DFT results

Task: estimate the r2SCAN+rVV10 with HSE06 band edges result for a N-for-Se substitution (N(Se)) in Mg₃Se₂S (space group Cc) (site 4a at 0.38 0.25 0.63).
Answer: unpaired electrons (charge 0) 1 and unpaired electrons (charge -1) 0.00

Task: estimate the r2SCAN with HSE06 band edges result for W vacancy in La3CoWO6S3 (space group P63/m).
Answer: unpaired electrons (charge -5) 1 and unpaired electrons (charge -6) 0.00

Q: What does r2SCAN with HSE06 band edges give for a native Mo interstitial (Moᵢ) in Y₂MoO₃(SeO₃)₃ (space group P1̄)?
A: The unpaired electrons (charge +6) is 0.00, the unpaired electrons (charge +3) is 1, the unpaired electrons (charge +2) is 2, the unpaired electrons (charge +1) is 1, the unpaired electrons (charge 0) is 2 and the unpaired electrons (charge -1) is 1.

Task: estimate the r2SCAN+rVV10 with HSE06 band edges result for a Si vacancy (V(Si)) in chalcopyrite CdSiSb₂ (remark: further charges may be stable).
Answer: unpaired electrons (charge 0) 0.00, unpaired electrons (charge -2) 0.00 and unpaired electrons (charge -3) 1

Task: estimate the r2SCAN with HSE06 band edges result for a S antisite on the B site (S(B)) in AgHg₂BS₄ (space group Pmn2₁) (remark: further charges may be stable).
Answer: unpaired electrons (charge +3) 0.00, unpaired electrons (charge +1) 0.00, unpaired electrons (charge 0) 1 and unpaired electrons (charge -1) 0.00

Task: estimate the r2SCAN with HSE06 band edges result for a native O interstitial (Oᵢ) in Fr₃Lu(PO₄)₂ (space group P3̄m1).
Answer: unpaired electrons (charge +1) 1, unpaired electrons (charge 0) 0.00, unpaired electrons (charge -1) 1 and unpaired electrons (charge -2) 0.00

Q: What does r2SCAN with HSE06 band edges give for an In vacancy (V(In)) in 3R-silver indium oxide?
A: The unpaired electrons (charge -2) is 1 and the unpaired electrons (charge -3) is 0.00.

Task: estimate the r2SCAN with HSE06 band edges result for a F vacancy (V(F)) in K₃(SeO₄)F (space group I4/mcm) (remark: further charges may be stable).
Answer: unpaired electrons (charge +1) 0.00 and unpaired electrons (charge 0) 1

Task: estimate the r2SCAN with HSE06 band edges result for a vanadium-for-Al substitution in Ca₃Al₂As₄ (space group C2/c).
Answer: unpaired electrons (charge +1) 1, unpaired electrons (charge 0) 2, unpaired electrons (charge -1) 3 and unpaired electrons (charge -2) 4

Q: What does r2SCAN with HSE06 band edges give for a C-for-Sb substitution (C(Sb)) in Y₃Cu₃Sb₄ (space group I4̄3d)?
A: The unpaired electrons (charge 0) is 1 and the unpaired electrons (charge -1) is 0.00.

Q: What does r2SCAN with HSE06 band edges give for a Be-for-B substitution (Be(B)) in SrB₂S₄ (space group P2₁/c) (site 4e at 0.47 0.58 0.57) (remark: further charges may be stable)?
A: The unpaired electrons (charge 0) is 1 and the unpaired electrons (charge -1) is 0.00.

Task: estimate the r2SCAN with HSE06 band edges result for an O vacancy (V(O)) in orthorhombic Y₂TiO₅ (space group Pnma) (site 4c at 0.27 0.25 0.38) (remark: further charges may be stable).
Answer: unpaired electrons (charge +2) 0.00, unpaired electrons (charge +1) 1 and unpaired electrons (charge 0) 0.00

Q: What does r2SCAN with HSE06 band edges give for Hf vacancy in Hf3TiO8 (space group P-1) (site 2i at 0.22 0.29 0.48)?
A: The unpaired electrons (charge -4) is 0.00.

Task: estimate the r2SCAN+rVV10 with HSE06 band edges result for a C-for-O substitution (C(O)) in palladium selenite (space group C2/m) (site 4i at 0.11 0 0.87).
Answer: unpaired electrons (charge 0) 0.00 and unpaired electrons (charge -1) 1

Q: What does r2SCAN+rVV10 with HSE06 band edges give for a N-for-P substitution (N(P)) in SrPTe₃ (space group P2₁/c)?
A: The unpaired electrons (charge +2) is 0.00, the unpaired electrons (charge +1) is 1, the unpaired electrons (charge 0) is 0.00, the unpaired electrons (charge -1) is 1 and the unpaired electrons (charge -2) is 0.00.

Task: estimate the r2SCAN with HSE06 band edges result for a native Zr interstitial (Zrᵢ) in Sr₂Zr₇O₁₆ (space group R3̄) (remark: further charges may be stable).
Answer: unpaired electrons (charge +4) 0.00, unpaired electrons (charge +3) 1, unpaired electrons (charge +2) 0.00 and unpaired electrons (charge +1) 1

Q: What does r2SCAN with HSE06 band edges give for a Zr-for-Y substitution (Zr(Y)) in yttrium pyrosilicate (space group P2₁/m) (remark: further charges may be stable)?
A: The unpaired electrons (charge +1) is 0.00, the unpaired electrons (charge 0) is 1, the unpaired electrons (charge -2) is 1 and the unpaired electrons (charge -3) is 0.00.

Q: What does r2SCAN with HSE06 band edges give for W on Zn's site in ZnWO3F2 (space group Cmcm) (remark: further charges may be stable)?
A: The unpaired electrons (charge +4) is 0.00, the unpaired electrons (charge +3) is 1, the unpaired electrons (charge +2) is 2 and the unpaired electrons (charge +1) is 3.

Task: estimate the r2SCAN with HSE06 band edges result for P on Ge's site in chalcopyrite CdGeP2 (space group I-42d).
Answer: unpaired electrons (charge +1) 0.00, unpaired electrons (charge 0) 1 and unpaired electrons (charge -1) 0.00

Q: What does r2SCAN with HSE06 band edges give for an Al vacancy (V(Al)) in YAlTeO₆ (space group P3̄1c)?
A: The unpaired electrons (charge -1) is 0.00, the unpaired electrons (charge -2) is 1 and the unpaired electrons (charge -3) is 0.00.

Q: What does r2SCAN with HSE06 band edges give for a Ni-for-Mg substitution (Ni(Mg)) in Ag₂MgGeS₄ (space group I4̄) (remark: further charges may be stable)?
A: The unpaired electrons (charge +1) is 3, the unpaired electrons (charge 0) is 2 and the unpaired electrons (charge -1) is 1.

Q: What does r2SCAN with HSE06 band edges give for N on As's site in Mg2AsN3 (space group Cmc21)?
A: The unpaired electrons (charge -2) is 0.00.

Q: What does r2SCAN with HSE06 band edges give for Cu in an interstitial position (Cuᵢ) in P₄ON₆ (space group Pnnm) (remark: further charges may be stable)?
A: The unpaired electrons (charge +2) is 1, the unpaired electrons (charge +1) is 0.00 and the unpaired electrons (charge -1) is 0.00.

Q: What does r2SCAN with HSE06 band edges give for an As antisite on the Ge site (As(Ge)) in chalcopyrite zinc germanium arsenide?
A: The unpaired electrons (charge +1) is 0.00 and the unpaired electrons (charge 0) is 1.

Task: estimate the r2SCAN+rVV10 with HSE06 band edges result for an Ag antisite on the In site (Ag(In)) in Ag₂InGaSe₄ (space group I4̄) (remark: further charges may be stable).
Answer: unpaired electrons (charge 0) 2, unpaired electrons (charge -1) 1 and unpaired electrons (charge -2) 0.00

Q: What does r2SCAN with HSE06 band edges give for C on O's site in Zr2ON2 (space group P1) (site 1a at 0.29 0.3 0.82) (remark: further charges may be stable)?
A: The unpaired electrons (charge +4) is 0.00, the unpaired electrons (charge +3) is 1, the unpaired electrons (charge +2) is 0.00 and the unpaired electrons (charge -2) is 0.00.

Task: estimate the r2SCAN+rVV10 with HSE06 band edges result for an Al-for-Te substitution (Al(Te)) in β-tellurium dioxide (space group Pbca) (remark: further charges may be stable).
Answer: unpaired electrons (charge 0) 1 and unpaired electrons (charge -1) 0.00

Q: What does r2SCAN with HSE06 band edges give for Ni on Zn's site in ZnAlAsSe (space group R3m)?
A: The unpaired electrons (charge 0) is 2 and the unpaired electrons (charge -1) is 1.

Q: What does r2SCAN with HSE06 band edges give for Cr on As's site in SrAgAsO4 (space group Cmcm)?
A: The unpaired electrons (charge +1) is 0.00, the unpaired electrons (charge 0) is 1 and the unpaired electrons (charge -1) is 2.

Task: estimate the r2SCAN with HSE06 band edges result for an Al-for-Sn substitution (Al(Sn)) in nordenskiöldine (CaSn(BO₃)₂) (remark: further charges may be stable).
Answer: unpaired electrons (charge 0) 1 and unpaired electrons (charge -1) 0.00

Q: What does r2SCAN+rVV10 with HSE06 band edges give for a La vacancy (V(La)) in potassium lanthanum sulfide (space group R3̄m) (remark: further charges may be stable)?
A: The unpaired electrons (charge +3) is 0.00, the unpaired electrons (charge +1) is 0.00, the unpaired electrons (charge -2) is 1 and the unpaired electrons (charge -3) is 0.00.

Q: What does r2SCAN with HSE06 band edges give for V on Ca's site in Sr3CaO4 (space group Cmmm)?
A: The unpaired electrons (charge +3) is 0.00, the unpaired electrons (charge +2) is 1, the unpaired electrons (charge +1) is 2 and the unpaired electrons (charge 0) is 3.